Simulation summary

tetragonal SnSi3 (#115), neutral Si vacancy defect (next to 2 Si and 2 Sn), 32 atoms per supercell; DFT (PBE); mean outward shift of the defect site's first shell of neighbours: -0.183 Å; largest shift of a host atom: 0.453 Å
trigonal Ga2BAs3 (#156); PET-OMat-S+D3(BJ) (machine-learned potential); volume: 19.7 Å³/atom
orthorhombic RbLiTa2O6 (#25); DFT (PBEsol); calculated widest gap near the Fermi level: 2.095 eV; calculated gap between filled and empty levels: 2.095 eV
(100) orthorhombic Ga2Al3P3As2 surface (#44), 7.9 Å thick film; DFT (r2SCAN); electron affinity: 4.10 eV
(100) tetragonal RuIr2Si6 surface (#139), 3.9 Å thick film; DFT (PBEsol); mean distance to the nearest neighbour: 2.371 Å; distance between the film's outermost nuclei: 4.288 Å; shortest distance between two atoms: 2.349 Å
monoclinic CdSb4 (#14); DFT (PBE); density of states within about 0.2 eV of the Fermi level: 0.087 states/eV per atom
orthorhombic PdNiGe (#31); MACE-MPA-0 (machine-learned potential); energy of formation: -0.35 eV/atom
MgO (Fm-3m), (110) surface, 6.0 Å film; DFT (PBEsol); surface energy: 2.27 J/m2; vs measured: MgO (Fm-3m): mean surface energy = 1.2 J/m² (approximate)
Bi3SbSe3Te3 (Pm); PET-OMAD-S+D3(BJ) (machine-learned potential); lowest optical phonon at the zone centre (negative if imaginary): 40.71 cm⁻¹
B2PN (P-4m2); GFN1-xTB (tight binding); shear modulus (Hill average): 190.8 GPa; Young's modulus (Hill average): 450.6 GPa; energy of mixing from BN and BP in the F-43m structure: 475.1 meV/atom
tetragonal Fe2SeTe (#99); rev-vdW-DF2; lattice constant a: 3.564 Å; lattice constant c: 6.094 Å; density: 6.827 g/cm³; mean distance to the nearest neighbour: 2.430 Å; mean spacing of the layers: 6.094 Å
Ni (Fm-3m), neutral Ni vacancy, 27-atom cell; DFT (PBEsol); density of states within about 0.4 eV of the Fermi level: 1.512 states/eV per atom; spin polarisation near the Fermi level: -67.86 %; net spin moment of the cell: 16.51 μB; largest spin moment on one atom: 0.705 μB